DFT results

We ran HSE on BeZn3Se4 (space group P-43m, #215) (-1.5% [001] uniaxial strain) and found that its mass density is 5.051 g/cm3, its mean nearest-neighbour distance is 2.337 angstrom, its shortest Se–neighbor distance in the first coordination shell is 2.266 angstrom, its distance from selenium to the furthest atom in its first coordination sphere is 2.457 angstrom and its average transverse strain is 0.530 %.
When Mg2ZrPbO6 (space group R3, #146) is calculated with r²SCAN, the mass density is 6.258 g/cm3, the mean nearest-neighbour distance is 2.052 angstrom, the cell length a is 5.336 angstrom, the unit-cell parameter c is 14.30 angstrom and the mean distance between the lead site and the 6 closest atoms is 2.199 angstrom.
We ran HSE on In2TiBr2I4 (space group C2/m, #12) and found that its mass density is 4.655 g/cm3, its mean nearest-neighbour distance is 2.812 angstrom, its cell length a is 13.20 angstrom, its b-axis length is 7.979 angstrom, its unit-cell parameter c is 8.032 angstrom and its conventional-cell β is 127.1 degrees.
We ran r²SCAN on ZnInGaSnN4 (space group Aem2, #39) (Cm-type order, 100% pairs of dissimilar atoms) and found that its mass density is 6.548 g/cm3, its mean nearest-neighbour distance is 2.015 angstrom, its cell length a is 6.745 angstrom, its b-axis length is 6.703 angstrom and its unit-cell parameter c is 9.528 angstrom.
When GeC (space group P3m1, #156) is calculated with HSE, the mass density is 5.930 g/cm3, the mean nearest-neighbour distance is 1.974 angstrom, the cell length a is 3.222 angstrom, the unit-cell parameter c is 36.90 angstrom and the mean distance between the germanium site and the 4 closest atoms is 1.974 angstrom.
We ran r²SCAN on Zn2Pt3 (space group R-3m) and found that its mass density is 16.06 g/cm3, its mean nearest-neighbour distance is 2.652 angstrom, its cell length a is 2.785 angstrom, its unit-cell parameter c is 33.05 angstrom and its mean distance between the zinc site and the 12 closest atoms is 2.721 angstrom.
We ran r²SCAN on Ba4ZnAg2Al (space group Cm, #8) and found that its mass density is 4.896 g/cm3, its mean nearest-neighbour distance is 3.036 angstrom, its cell length a is 9.620 angstrom, its b-axis length is 10.32 angstrom, its unit-cell parameter c is 12.65 angstrom and its conventional-cell β is 112.3 degrees.
We ran r²SCAN on HfIr6Ge6 (space group P6/mmm, #191) and found that its mass density is 14.34 g/cm3, its mean nearest-neighbour distance is 2.532 angstrom, its cell length a is 5.494 angstrom, its unit-cell parameter c is 7.828 angstrom and its mean distance between the iridium site and the 10 closest atoms is 2.673 angstrom.